Relaxed structures from a DFT study of H on N's site at the threading edge (a-type) dislocation in AlN (P63mc)

They can include metastable forms and reference structures, such as a clean host or a free molecule. Learned potentials proposed many of the starting structures, and made any amorphous part.

The defect in the dipole's cell (Al340HN339), relaxed in r2SCAN:
680
Lattice="26.4386 0 -0.0002 1.6211 26.9622 -0.0001 0 0 9.9566" pbc="T T T"
Al 18.106 19.33 0.019
Al 15.088 19.513 0
Al 18.757 24.66 0
Al 19.92 22.033 0.104
N 8.982 9.052 1.82
N 23.385 19.032 1.835
N 24.254 21.862 1.833
N 22.19 0.133 1.902
N 18.92 0.164 1.904
N 15.598 0.348 1.903
N 25.509 0.266 1.895
N 2.394 0.438 1.894
N 5.706 0.603 1.897
N 12.278 0.552 1.901
N 8.99 0.662 1.9
N 20.571 2.803 1.896
N 23.806 2.821 1.896
N 0.649 2.94 1.895
N 17.328 2.88 1.899
N 3.967 3.112 1.897
N 14.027 3.059 1.901
N 7.325 3.311 1.901
N 10.674 3.285 1.902
N 19.011 5.501 1.893
N 22.188 5.468 1.891
N 25.376 5.517 1.892
N 15.808 5.617 1.899
N 2.168 5.652 1.896
N 12.528 5.835 1.906
N 5.467 5.872 1.905
N 8.984 6.242 1.932
N 20.659 8.175 1.883
N 23.722 8.178 1.882
N 17.617 8.266 1.884
N 26.774 8.277 1.882
N 14.628 8.446 1.881
N 3.334 8.469 1.878
N 11.752 8.726 1.858
N 6.206 8.758 1.854
N 19.209 10.939 1.875
N 22.19 10.875 1.873
N 25.172 10.943 1.873
N 1.679 11.127 1.875
N 16.27 11.12 1.878
N 4.584 11.375 1.87
N 13.369 11.357 1.873
N 7.484 11.615 1.856
N 10.478 11.607 1.858
N 20.714 13.597 1.862
N 23.66 13.602 1.864
N 17.799 13.793 1.874
N 26.58 13.791 1.87
N 3.051 14.027 1.873
N 14.894 14.024 1.879
N 5.983 14.231 1.869
N 11.971 14.226 1.872
N 8.979 14.299 1.868
N 22.178 16.262 1.857
N 19.3 16.446 1.867
N 25.056 16.432 1.851
N 1.517 16.687 1.873
N 16.416 16.695 1.879
N 4.467 16.874 1.874
N 13.479 16.878 1.878
N 7.467 16.973 1.875
N 10.486 16.974 1.876
N 18.117 19.334 1.896
N 26.303 19.33 1.873
N 2.863 19.509 1.877
N 15.091 19.523 1.885
N 5.909 19.624 1.879
N 12.046 19.633 1.883
N 8.978 19.668 1.881
N 20.054 21.876 1.889
N 16.884 22.095 1.889
N 27.481 22.074 1.874
N 4.225 22.221 1.884
N 7.396 22.31 1.887
N 10.556 22.322 1.889
N 13.714 22.252 1.892
N 22.177 24.372 1.918
N 25.571 24.55 1.896
N 18.775 24.603 1.911
N 2.46 24.741 1.891
N 15.461 24.807 1.9
N 5.735 24.891 1.892
N 12.207 24.942 1.897
N 8.977 24.969 1.894
Al 22.187 1.949 2.475
Al 18.938 1.979 2.477
Al 15.644 2.147 2.479
Al 25.471 2.062 2.475
Al 2.342 2.228 2.475
Al 5.675 2.405 2.476
Al 12.317 2.357 2.478
Al 8.995 2.476 2.477
Al 20.591 4.604 2.477
Al 23.789 4.622 2.476
Al 0.581 4.732 2.477
Al 17.386 4.681 2.478
Al 3.858 4.898 2.48
Al 14.13 4.851 2.482
Al 7.226 5.103 2.497
Al 10.786 5.074 2.503
Al 19.108 7.299 2.48
Al 22.19 7.265 2.478
Al 25.279 7.314 2.479
Al 1.908 7.441 2.482
Al 16.053 7.413 2.483
Al 4.903 7.633 2.484
Al 13.061 7.604 2.485
Al 7.718 7.936 2.493
Al 10.229 7.912 2.49
Al 20.681 9.966 2.477
Al 23.699 9.969 2.476
Al 17.686 10.062 2.479
Al 26.7 10.072 2.477
Al 14.739 10.246 2.478
Al 3.215 10.265 2.476
Al 6.114 10.529 2.474
Al 11.84 10.505 2.474
Al 8.979 10.75 2.472
Al 19.206 12.724 2.475
Al 22.187 12.654 2.472
Al 25.168 12.727 2.472
Al 1.665 12.922 2.473
Al 16.28 12.918 2.476
Al 13.372 13.148 2.477
Al 4.578 13.16 2.474
Al 7.497 13.364 2.477
Al 10.459 13.357 2.478
Al 20.689 15.366 2.457
Al 23.659 15.374 2.462
Al 17.793 15.587 2.473
Al 26.576 15.579 2.471
Al 3.048 15.818 2.473
Al 14.895 15.82 2.48
Al 5.992 16.003 2.476
Al 11.959 16.001 2.479
Al 8.978 16.068 2.478
Al 21.963 18.021 2.489
Al 19.504 18.242 2.507
Al 24.949 18.194 2.454
Al 1.428 18.477 2.471
Al 16.535 18.487 2.474
Al 4.42 18.657 2.473
Al 13.536 18.663 2.478
Al 7.455 18.752 2.475
Al 10.503 18.754 2.477
Al 18.429 21.112 2.486
Al 25.99 21.1 2.461
Al 2.685 21.289 2.465
Al 15.254 21.307 2.477
Al 5.836 21.408 2.471
Al 12.115 21.419 2.475
Al 8.978 21.452 2.474
Al 20.404 23.6 2.49
Al 23.945 23.644 2.465
Al 17.061 23.881 2.476
Al 27.296 23.852 2.467
Al 4.136 24.005 2.469
Al 13.8 24.041 2.476
Al 7.373 24.099 2.472
Al 10.584 24.113 2.475
Al 22.167 26.223 2.476
Al 18.841 26.397 2.48
Al 25.503 26.351 2.47
Al 2.393 26.528 2.472
Al 15.518 26.603 2.477
Al 5.703 26.684 2.472
Al 12.233 26.742 2.475
Al 8.979 26.768 2.474
Al 23.081 20.672 2.593
N 7.688 7.841 4.343
N 10.261 7.824 4.343
N 8.978 10.72 4.329
N 20.677 15.332 4.335
N 23.685 15.338 4.335
N 25.038 18.16 4.319
N 18.936 1.996 4.389
N 22.188 1.967 4.387
N 25.473 2.09 4.383
N 15.642 2.171 4.39
N 2.343 2.258 4.385
N 5.678 2.433 4.39
N 12.311 2.385 4.393
N 8.994 2.499 4.392
N 20.593 4.614 4.381
N 23.79 4.635 4.38
N 17.389 4.693 4.384
N 0.578 4.75 4.381
N 3.852 4.92 4.385
N 14.133 4.87 4.388
N 7.237 5.132 4.394
N 10.764 5.109 4.395
N 19.112 7.294 4.372
N 22.191 7.264 4.372
N 25.275 7.313 4.371
N 1.894 7.434 4.368
N 16.067 7.401 4.371
N 4.871 7.608 4.362
N 13.092 7.577 4.365
N 17.679 10.043 4.367
N 20.679 9.954 4.365
N 23.702 9.958 4.364
N 26.707 10.056 4.364
N 3.221 10.244 4.364
N 14.732 10.223 4.367
N 6.119 10.499 4.353
N 11.835 10.475 4.356
N 22.187 12.637 4.357
N 19.192 12.7 4.36
N 25.184 12.704 4.356
N 1.684 12.898 4.362
N 16.261 12.89 4.366
N 4.593 13.137 4.361
N 13.356 13.123 4.365
N 7.504 13.343 4.352
N 10.45 13.336 4.353
N 26.602 15.548 4.358
N 17.768 15.551 4.362
N 3.066 15.797 4.363
N 14.877 15.795 4.371
N 6.002 15.988 4.361
N 11.947 15.983 4.364
N 8.976 16.055 4.361
N 22.142 17.957 4.406
N 19.327 18.191 4.442
N 1.461 18.461 4.36
N 16.464 18.469 4.362
N 4.432 18.649 4.366
N 7.457 18.747 4.368
N 10.494 18.748 4.37
N 13.508 18.651 4.371
N 23.091 20.683 4.377
N 18.306 21.126 4.387
N 26.013 21.11 4.377
N 2.692 21.296 4.376
N 15.225 21.313 4.386
N 5.836 21.415 4.376
N 12.106 21.424 4.38
N 8.976 21.459 4.377
N 20.406 23.63 4.406
N 23.958 23.66 4.392
N 17.051 23.915 4.395
N 27.297 23.878 4.384
N 4.136 24.028 4.382
N 7.374 24.117 4.382
N 10.583 24.129 4.384
N 13.796 24.062 4.388
N 22.167 26.237 4.398
N 18.841 26.422 4.394
N 25.507 26.383 4.385
N 2.396 26.56 4.383
N 15.512 26.635 4.391
N 5.706 26.712 4.385
N 8.98 26.791 4.386
N 12.23 26.766 4.388
H 20.752 20.541 4.51
Al 12.539 5.842 4.942
Al 5.452 5.88 4.939
Al 8.981 6.298 4.861
Al 8.981 8.993 4.942
Al 22.177 16.201 4.931
Al 23.534 19.002 4.931
Al 18.915 0.187 4.965
Al 22.191 0.158 4.961
Al 25.513 0.3 4.962
Al 15.594 0.373 4.966
Al 2.397 0.471 4.963
Al 5.708 0.628 4.962
Al 12.274 0.578 4.964
Al 8.99 0.683 4.962
Al 20.57 2.82 4.963
Al 23.808 2.843 4.961
Al 17.327 2.901 4.963
Al 0.65 2.968 4.961
Al 3.966 3.14 4.96
Al 14.027 3.082 4.962
Al 7.325 3.336 4.954
Al 10.673 3.313 4.955
Al 19.015 5.51 4.962
Al 22.188 5.478 4.962
Al 25.373 5.53 4.96
Al 15.818 5.626 4.958
Al 2.158 5.664 4.956
Al 20.66 8.171 4.965
Al 23.721 8.175 4.963
Al 17.619 8.257 4.966
Al 26.772 8.271 4.963
Al 14.633 8.428 4.966
Al 3.328 8.454 4.964
Al 6.211 8.721 4.955
Al 11.748 8.691 4.957
Al 19.202 10.923 4.966
Al 22.189 10.863 4.964
Al 25.18 10.927 4.963
Al 1.69 11.107 4.963
Al 16.259 11.098 4.966
Al 13.356 11.333 4.964
Al 4.597 11.351 4.962
Al 7.495 11.585 4.961
Al 10.466 11.576 4.962
Al 20.703 13.578 4.962
Al 23.67 13.579 4.958
Al 17.781 13.766 4.965
Al 26.597 13.763 4.961
Al 3.069 14.003 4.962
Al 14.877 13.999 4.966
Al 5.997 14.21 4.964
Al 11.957 14.204 4.966
Al 8.979 14.282 4.963
Al 19.292 16.402 4.962
Al 25.074 16.4 4.957
Al 1.535 16.663 4.96
Al 16.405 16.674 4.967
Al 4.48 16.858 4.965
Al 13.466 16.86 4.969
Al 7.472 16.962 4.966
Al 10.481 16.962 4.967
Al 17.994 19.339 4.967
Al 26.346 19.311 4.952
Al 2.88 19.501 4.964
Al 15.053 19.515 4.97
Al 5.914 19.621 4.966
Al 12.033 19.629 4.97
Al 8.976 19.666 4.968
Al 24.315 21.871 4.973
Al 16.841 22.123 4.982
Al 27.501 22.09 4.967
Al 4.231 22.235 4.966
Al 7.397 22.321 4.966
Al 10.553 22.332 4.968
Al 13.701 22.264 4.972
Al 22.168 24.392 4.965
Al 18.769 24.62 4.976
Al 25.578 24.589 4.961
Al 2.464 24.773 4.964
Al 15.456 24.835 4.97
Al 5.738 24.915 4.964
Al 8.979 24.988 4.965
Al 12.205 24.961 4.967
Al 20.824 19.027 5.119
Al 19.937 21.879 5.05
N 11.752 8.726 6.836
N 6.206 8.757 6.833
N 8.982 9.052 6.798
N 22.191 10.867 6.85
N 4.585 11.374 6.848
N 7.484 11.614 6.835
N 10.479 11.606 6.836
N 20.711 13.582 6.841
N 23.673 13.572 6.836
N 26.585 13.781 6.849
N 5.984 14.23 6.847
N 8.98 14.298 6.847
N 22.198 16.143 6.783
N 19.316 16.414 6.844
N 25.07 16.417 6.845
N 23.581 18.991 6.785
N 26.371 19.329 6.844
N 18.01 19.36 6.849
N 22.19 0.134 6.879
N 18.92 0.168 6.882
N 25.508 0.265 6.875
N 2.393 0.438 6.873
N 15.594 0.354 6.88
N 5.706 0.604 6.876
N 12.276 0.555 6.88
N 8.989 0.664 6.879
N 20.571 2.803 6.874
N 23.806 2.82 6.873
N 0.649 2.939 6.874
N 17.328 2.881 6.878
N 3.967 3.112 6.875
N 14.026 3.061 6.878
N 7.325 3.311 6.879
N 10.673 3.287 6.88
N 19.011 5.5 6.872
N 22.188 5.467 6.869
N 25.376 5.516 6.87
N 15.808 5.617 6.877
N 2.168 5.65 6.875
N 12.527 5.836 6.885
N 5.467 5.871 6.883
N 8.984 6.242 6.911
N 20.659 8.172 6.861
N 23.723 8.174 6.86
N 17.616 8.264 6.862
N 26.775 8.274 6.86
N 14.627 8.445 6.86
N 3.335 8.467 6.856
N 19.208 10.933 6.853
N 25.177 10.931 6.85
N 1.681 11.124 6.854
N 16.269 11.119 6.858
N 13.369 11.357 6.851
N 17.799 13.789 6.855
N 3.054 14.025 6.851
N 14.895 14.024 6.856
N 11.971 14.226 6.85
N 1.527 16.685 6.851
N 16.422 16.701 6.861
N 4.472 16.875 6.852
N 13.478 16.879 6.857
N 7.469 16.973 6.853
N 10.486 16.974 6.855
N 2.89 19.513 6.853
N 15.055 19.528 6.863
N 5.917 19.626 6.857
N 12.034 19.635 6.862
N 8.977 19.669 6.86
N 24.249 21.849 6.889
N 20.012 21.916 6.875
N 16.861 22.11 6.885
N 27.479 22.073 6.871
N 4.226 22.222 6.866
N 7.395 22.311 6.867
N 10.553 22.324 6.869
N 13.704 22.257 6.873
N 22.171 24.375 6.89
N 25.566 24.548 6.878
N 18.763 24.622 6.886
N 2.458 24.741 6.872
N 15.456 24.814 6.88
N 5.735 24.892 6.871
N 12.204 24.945 6.876
N 8.977 24.971 6.873
N 20.917 19.06 7.035
Al 22.282 17.843 7.35
Al 22.189 12.642 7.449
Al 26.594 15.565 7.448
Al 19.308 18.186 7.403
Al 1.469 18.478 7.45
Al 22.93 20.605 7.358
Al 18.417 21.13 7.43
Al 25.972 21.083 7.441
Al 2.684 21.288 7.447
Al 20.38 23.62 7.437
Al 23.927 23.642 7.444
Al 27.291 23.851 7.447
Al 4.135 24.006 7.449
Al 22.166 26.225 7.448
Al 22.187 1.949 7.452
Al 18.938 1.981 7.454
Al 25.47 2.061 7.453
Al 2.342 2.228 7.454
Al 15.642 2.151 7.456
Al 5.675 2.405 7.454
Al 12.316 2.358 7.456
Al 8.995 2.477 7.455
Al 20.591 4.604 7.455
Al 23.79 4.621 7.454
Al 0.581 4.731 7.456
Al 17.386 4.682 7.457
Al 3.858 4.898 7.458
Al 14.129 4.852 7.46
Al 7.226 5.103 7.476
Al 10.785 5.075 7.482
Al 19.107 7.298 7.458
Al 22.191 7.263 7.457
Al 25.28 7.312 7.457
Al 1.909 7.439 7.46
Al 16.053 7.412 7.462
Al 4.904 7.633 7.462
Al 13.061 7.604 7.464
Al 7.719 7.936 7.471
Al 10.229 7.912 7.468
Al 20.681 9.962 7.456
Al 23.701 9.964 7.455
Al 17.685 10.059 7.458
Al 26.704 10.066 7.456
Al 14.739 10.246 7.458
Al 3.217 10.263 7.455
Al 6.115 10.528 7.452
Al 11.84 10.505 7.453
Al 8.979 10.75 7.451
Al 19.205 12.715 7.455
Al 25.179 12.709 7.452
Al 1.671 12.917 7.452
Al 16.279 12.916 7.457
Al 13.373 13.148 7.455
Al 4.58 13.159 7.452
Al 7.498 13.363 7.455
Al 10.46 13.357 7.456
Al 20.699 15.337 7.457
Al 23.689 15.321 7.45
Al 17.792 15.576 7.461
Al 3.056 15.816 7.452
Al 14.896 15.82 7.456
Al 5.996 16.002 7.455
Al 11.959 16 7.457
Al 8.979 16.067 7.456
Al 25.059 18.187 7.46
Al 16.483 18.5 7.468
Al 4.434 18.658 7.453
Al 13.517 18.663 7.459
Al 7.458 18.752 7.454
Al 10.498 18.754 7.456
Al 15.242 21.311 7.454
Al 5.836 21.408 7.45
Al 12.11 21.42 7.455
Al 8.977 21.453 7.453
Al 17.058 23.893 7.45
Al 13.798 24.045 7.454
Al 7.373 24.1 7.451
Al 10.583 24.114 7.453
Al 25.5 26.348 7.45
Al 18.836 26.409 7.451
Al 2.392 26.527 7.451
Al 15.516 26.608 7.455
Al 5.703 26.684 7.451
Al 12.232 26.744 7.454
Al 8.979 26.769 7.453
Al 21.019 19.223 9.014
N 22.204 17.863 9.214
N 22.649 20.601 9.231
N 22.191 7.265 9.35
N 25.276 7.312 9.349
N 1.894 7.433 9.347
N 16.067 7.403 9.35
N 4.871 7.607 9.34
N 13.092 7.579 9.344
N 7.689 7.841 9.321
N 10.262 7.825 9.322
N 17.68 10.046 9.346
N 20.679 9.955 9.344
N 23.702 9.958 9.343
N 26.707 10.056 9.343
N 3.221 10.245 9.343
N 14.736 10.228 9.346
N 6.119 10.499 9.331
N 11.836 10.476 9.335
N 8.979 10.72 9.307
N 22.188 12.635 9.334
N 19.195 12.704 9.339
N 25.185 12.702 9.337
N 1.683 12.9 9.341
N 16.272 12.905 9.346
N 4.593 13.139 9.339
N 13.361 13.126 9.343
N 7.505 13.344 9.33
N 10.452 13.337 9.331
N 20.689 15.338 9.331
N 23.68 15.328 9.327
N 17.809 15.591 9.345
N 26.598 15.554 9.333
N 3.062 15.799 9.341
N 14.892 15.801 9.346
N 6.002 15.989 9.34
N 11.954 15.985 9.343
N 8.978 16.056 9.34
N 24.996 18.187 9.341
N 19.434 18.27 9.292
N 1.439 18.466 9.344
N 4.424 18.65 9.347
N 7.456 18.748 9.348
N 10.502 18.749 9.35
N 18.936 2.003 9.367
N 22.19 1.969 9.365
N 25.471 2.085 9.362
N 15.64 2.178 9.368
N 2.342 2.255 9.363
N 5.678 2.431 9.369
N 12.311 2.384 9.372
N 8.994 2.498 9.37
N 20.593 4.616 9.36
N 23.79 4.635 9.358
N 0.577 4.749 9.359
N 17.389 4.696 9.362
N 3.852 4.919 9.364
N 14.132 4.872 9.367
N 7.236 5.132 9.372
N 10.764 5.11 9.373
N 19.112 7.296 9.351
N 16.529 18.485 9.366
N 13.532 18.653 9.354
N 18.434 21.116 9.36
N 25.889 21.087 9.353
N 2.657 21.292 9.356
N 15.26 21.309 9.363
N 5.827 21.414 9.355
N 12.117 21.423 9.359
N 8.977 21.458 9.356
N 23.901 23.639 9.366
N 20.402 23.694 9.375
N 17.066 23.911 9.374
N 27.276 23.867 9.361
N 4.129 24.024 9.36
N 7.372 24.115 9.36
N 10.585 24.128 9.362
N 13.802 24.059 9.366
N 22.167 26.251 9.374
N 18.836 26.444 9.37
N 25.496 26.368 9.365
N 2.39 26.553 9.362
N 15.514 26.633 9.37
N 5.704 26.709 9.364
N 8.98 26.79 9.365
N 12.231 26.764 9.367
Al 8.981 6.298 9.84
Al 18.915 0.198 9.943
Al 22.191 0.163 9.94
Al 25.508 0.292 9.94
Al 15.59 0.382 9.947
Al 2.394 0.467 9.941
Al 5.707 0.626 9.94
Al 12.275 0.576 9.943
Al 8.99 0.682 9.941
Al 20.571 2.823 9.942
Al 23.808 2.844 9.94
Al 17.326 2.904 9.942
Al 0.648 2.965 9.939
Al 3.965 3.138 9.938
Al 14.025 3.085 9.94
Al 7.325 3.335 9.933
Al 10.673 3.313 9.934
Al 19.015 5.511 9.94
Al 22.188 5.479 9.94
Al 25.373 5.53 9.938
Al 15.817 5.628 9.937
Al 2.157 5.663 9.934
Al 12.539 5.844 9.92
Al 5.452 5.88 9.917
Al 20.66 8.172 9.943
Al 23.722 8.175 9.942
Al 17.619 8.259 9.944
Al 26.772 8.271 9.942
Al 14.634 8.432 9.944
Al 3.328 8.454 9.942
Al 6.211 8.721 9.934
Al 11.749 8.692 9.935
Al 8.981 8.993 9.92
Al 19.202 10.927 9.945
Al 22.189 10.863 9.943
Al 25.18 10.926 9.944
Al 1.69 11.108 9.942
Al 16.263 11.106 9.944
Al 13.358 11.335 9.943
Al 4.597 11.351 9.941
Al 7.495 11.586 9.939
Al 10.467 11.577 9.94
Al 20.706 13.581 9.944
Al 23.669 13.574 9.945
Al 17.797 13.79 9.944
Al 26.595 13.767 9.94
Al 3.069 14.004 9.941
Al 14.882 14.003 9.946
Al 5.998 14.21 9.942
Al 11.959 14.205 9.945
Al 8.98 14.282 9.942
Al 25.066 16.401 9.934
Al 19.344 16.476 9.948
Al 1.53 16.665 9.942
Al 4.478 16.858 9.944
Al 13.476 16.86 9.949
Al 7.473 16.962 9.945
Al 10.485 16.962 9.946
Al 23.429 18.968 9.937
Al 26.315 19.312 9.947
Al 2.865 19.5 9.946
Al 5.91 19.621 9.946
Al 12.046 19.628 9.95
Al 8.979 19.665 9.947
Al 24.134 21.824 9.883
Al 27.441 22.077 9.932
Al 4.214 22.23 9.942
Al 7.394 22.319 9.944
Al 10.558 22.33 9.946
Al 13.718 22.259 9.949
Al 22.161 24.422 9.947
Al 25.556 24.566 9.939
Al 2.453 24.763 9.941
Al 15.46 24.831 9.949
Al 5.735 24.911 9.942
Al 8.979 24.985 9.943
Al 12.207 24.958 9.945
Al 22.18 16.209 9.952
Al 16.421 16.678 9.951
Al 16.879 22.115 9.953
